Simulation summary

Compound & Space group & Case & Theory & Remark & Result \\
\hline
Cu2O(100) with 5.6 bridging OH/nm² (model of native copper oxide) & - & tetrakis(dimethylamido)hafnium adsorbed on a full inhibitor layer of aniline (bound by aniline + OH* → C6H6N* + H2O; 4.2 per nm²), less one molecule per cell,, supercell area of 1.43 nm² & optB88-vdW//r²SCAN+rVV10 & not checked against measurements & molecular adsorption energy (negative if bound) -1.17 eV \\
nitrogen incorporated in place of oxygen in the amorphous InGaZnO4 network & - & first shell of the O site before the defect is introduced: Ga at 2.02 Å, In at 2.11, 2.16 and 2.29 Å & DD-PBE0 & a learned potential made the glass; not checked against measurements, and a related check on crystals missed; one site in one model & reaction energy of filling the O vacancy (negative if favourable) (from ½N2, charge 0 when empty and -1 when filled, Fermi level at the conduction band minimum) -0.18 eV; reaction energy of filling the O vacancy (negative if favourable) (from ½N2, charge +2 when empty and -1 when filled, Fermi level at the conduction band minimum) -0.29 eV \\
perovskite SrTiO3 & - & (111) film at -0.5% biaxial strain, space group P1, pseudocubic axes a ≤ b ≤ c & DFT (PBEsol) & the same calculation in r2SCAN+rVV10 missed its lab check; functionals disagree on whether it's polar; the cell is polar, so this may be a frozen ferroelectric's response; its symmetry isn't settled; r2SCAN+rVV10 missed a lab check of how strain shifts anatase's soft mode; omits the quantum motion that keeps real SrTiO3 non-polar & soft-mode frequency along a 65 cm-1; soft-mode frequency along b 28 cm-1; soft-mode frequency along c 28 cm-1; soft-mode share of the ionic permittivity along a 0.14; soft-mode share of the ionic permittivity along b 0.11; soft-mode share of the ionic permittivity along c 0.35 \\
pristine copper (111) substrate & - & surface Cu atom (bonded to 9 Cu, and to Zr of the adsorbate; 0.3 Å below the adsorbate-free surface's top heavy atom) beside intact adsorbed ZrBr4, adsorbed at an areal density of 1.14/nm² & r²SCAN+rVV10 & - & shortest bond length Cu-Cu 2.36 Å; longest bond length Cu-Cu 2.54 Å; bond length Cu-Zr (to the adsorbate) 2.42 Å \\
gas-phase dissociative electron attachment e⁻ + MoO2Cl(OEt) → MoOCl(OEt)⁻ + O & - & - & PBE0-D3(BJ)//ωB97X-D3(BJ) & not checked against measurements & thermochemical threshold energy at 0 K 4.74 eV \\
substitutional N at the O site in a-InGaZnO with In:Ga:Zn = 5:1:6 & - & O site originally coordinated by Ga (1.84 Å) and two In (2.06 and 2.16 Å) & r2SCAN meta-GGA & a learned potential made the glass; not checked against measurements, and a related check on crystals missed; one site in one model & transition level above valence band (+1/-1) 0.44 eV \\
amorphous Si3N4 with 4.3×10¹⁴ cm⁻² NH2 and 4.3×10¹⁴ cm⁻² NH & - & reaction N-H* + Ru(dmpd)2 → N-Ru(dmpd)* + Hdmpd (Ru(dmpd)2 = bis(2,4-dimethylpentadienyl)ruthenium) at a full inhibitor layer of acetic acid (bound by AcOH + NH2* → C2H3O2* + NH3; 4.3 per nm²), supercell area of 1.16 nm² & ωB97M-V//r²SCAN+rVV10 & not checked against measurements; its edge-sharing tetrahedra may be unusually reactive; one patch of a glass that a learned potential made; the slab has a lower form & reaction energy (from the separated reactants to the separated products) 1.53 eV \\
tetragonal (P4mm) KNbO3(001) sandwiched between short-circuited Au(001) electrodes & - & 17 cation planes thick, ending in NbO2, fcc Au strained to fit the film, abrupt single-domain model & r²SCAN+rVV10 & not checked against measurements; carriers spilled into the film in r2SCAN+rVV10, so barriers and fields reflect a pinned band edge, not the interface & out-of-plane polarization in the film's middle as a share of the bulk's 55 % \\
gaseous Me2O & - & name: dimethyl ether & r²SCAN-D4//ωB97X-D3(BJ) & - & adiabatic ionization energy 9.46 eV \\
exchange reaction MoF5(g) + Zn(C2H5)2(g) → Mo(C2H5)F4(g) + Zn(C2H5)F(g) & - & - & collision theory for hard spheres 5 Å across & not checked against measurements; no saddle was found, and the real rate may be far lower & log10 of an upper bound on the rate constant in cm³ molecule⁻¹ s⁻¹ (100 °C, high-pressure limit) -9.6; log10 of an upper bound on the rate constant in cm³ molecule⁻¹ s⁻¹ (200 °C, high-pressure limit) -9.5; log10 of an upper bound on the rate constant in cm³ molecule⁻¹ s⁻¹ (300 °C, high-pressure limit) -9.5; log10 of an upper bound on the rate constant in cm³ molecule⁻¹ s⁻¹ (400 °C, high-pressure limit) -9.5 \\
the reaction CH3C(O)C(CH)CH2* → CH2C(CH)C(CH2)O* + H* on Ru(10-11) & - & - & rev-vdW-DF2 & - & C-H distance in the transition state (breaking bond) 1.50 Å; magnitude of the transition state's imaginary frequency (rigid slab) 867 cm-1; net Bader charge on the adsorbate in the transition state -1.12 e; zero-point correction to the forward barrier -0.15 eV \\
Sr-doped ferroelectric ZrO2 (Pca21, 6.25% cation substitution, 3.12% of O sites vacant for charge compensation) with dopants filling adjacent (001) cation planes one after another & - & stress-free Zr30Sr2O62 cell, monodomain, 1 = long axis, 3 = polarization direction with fluorite as the nonpolar reference & DFT-LDA & not checked against measurements & elastic constant C11 363 GPa; elastic constant C22 357 GPa; elastic constant C33 370 GPa; elastic constant C23 131 GPa; elastic constant C13 134 GPa; elastic constant C12 165 GPa \\
gas-phase ion-pair formation e⁻ + NEtMe → MeN=CH2⁺ + CH3⁻ + e⁻ & - & parent molecule: ethylmethylaminyl radical & r²SCAN-D4//ωB97X-D3(BJ) & not checked against measurements & thermochemical threshold energy at 0 K 9.92 eV \\
OH-terminated amorphous HfO2 (6.7 OH nm⁻²) & - & Cl atom (bonded to Hf; accepting an H bond from O; one of 3 alike) of intact adsorbed HfCl4, adsorbed at an areal density of 0.84/nm² & HSE06 ΔSCF on r²SCAN+rVV10 geometries & not checked against measurements; one small patch, and a learned potential made the glass & core-level Cl 2p3/2 binding-energy shift (relative to Cl bonded to Hf in gaseous HfCl4) -3.04 eV \\
HBr-treated bixbyite In2O3(111) (bare before treatment, 1.7 HBr/nm² adsorbed) & - & cell area 1.78 nm² & r²SCAN+rVV10 & - & highest occupied level of the slab's upper half (relative to vacuum) -6.86 eV; lowest unoccupied level of the slab's upper half (relative to vacuum) -4.98 eV \\
Al1 As1 & F-43m, #216 & sheared along [1-10] on (111), cell otherwise free to relax & r2SCAN meta-GGA & - & volume change (at 21% shear strain) -1.5 %; volume change (at 24.5% shear strain) -2.1 %; volume change (at 28% shear strain) -2.9 %; volume change (at 31.5% shear strain) -3.9 %; volume change (at 35% shear strain) -5.0 %; volume change (at 38.5% shear strain) -6.2 % \\